First-principles data

Mn2Pt5Cu (#139) by r2SCAN → Mn magnetic moment 4.05 μ_B, Cu magnetic moment 0.04 μ_B
Tl3FeO6 (#36) by r2SCAN → average QTAIM atomic volume of Tl 16.1 Å3, average QTAIM atomic volume of Fe 9.7 Å3, average QTAIM atomic volume of O 13.1 Å3
C7H6CuMo2N4O7 (#2) by r²SCAN+rVV10 → elastic shear modulus 20.2 GPa, Young's modulus 51.0 GPa, ν 0.26, density 3.13 g/cm³, bulk modulus 33.9 GPa, elastic anisotropy (universal index) 2.4
CuInF5 (#15) by r²SCAN+U → atomic volume 13.3 Å^3/atom
Pd6CuSe2 (#69) by r2SCAN → reflectivity (450 nm) 52 %, reflectivity (550 nm) 57 %, reflectivity (633 nm) 59 %, reflectivity (650 nm) 60 %
Ra2LaPtO6 (#225) by r2SCAN → Im ε_inter at ħω = 0.5 eV 1.7, Im ε_inter at ħω = 0.75 eV 0.37, Im ε_inter at ħω = 1 eV 0.97, Im ε_inter at ħω = 1.25 eV 1.3, Im ε_inter at ħω = 1.5 eV 2.7, Im ε_inter at ħω = 2 eV 0.72
AgTaF6 (#148) by r2SCAN → bulk modulus B0 11 GPa
Th3Am2O9 (#119) by HSE06 → calculated electronic band gap 1.96 eV
NbS4 (#15) by HSE06 → calculated electronic band gap 1.60 eV
Nb2FeSi3 (#194), Fe-57 Moessbauer spectrometry by r2SCAN → iron isomer shift referenced to α-Fe foil 0.15 mm/s, Fe quadrupole splitting -0.70 mm/s, main component Vzz of the EFG tensor at Fe -4.20 ×10²¹ V/m², EFG asymmetry (Fe) 0.00
Ca3YIn12 (#123) by r2SCAN → average QTAIM atomic volume of Ca 14.4 Å3, average QTAIM atomic volume of Y 17.6 Å3, average QTAIM atomic volume of In 28.7 Å3
Gd3Ag3Ge2Si (#189) by r2SCAN → plasma frequency 1.03 eV, square root of the mean-square Fermi velocity 3.34 ×10⁵ m/s, ρ0λ product 168 ×10⁻¹⁶ Ω m², ħω_p,min 0.70 eV, ħω_p (max) 1.50 eV, product of bulk resistivity and mean free path (ρ0λ) along the optimal axis 88.8 ×10⁻¹⁶ Ω m²
PaO(PO4) (C2/c) by r2SCAN → number of electrons in occupied 2p states per O atom 4.8, occupied O 2p band center relative to the valence band maximum -2.43 eV
Ga2V2O7 (C2/c) by HSE06 → calculated electronic band gap 2.41 eV
KSn4(PO4)3 (#161) by r2SCAN → number of electrons in occupied 3p states per P atom 1.1, occupied P 3p band center relative to the valence band maximum -5.61 eV, number of electrons in occupied 2p states per O atom 5.0, occupied O 2p band center relative to the valence band maximum -3.43 eV
La5Sc4Si4 (#87) by r2SCAN → number of electrons in occupied 3p states per Si atom 3.2, occupied Si 3p band center relative to the Fermi level -1.87 eV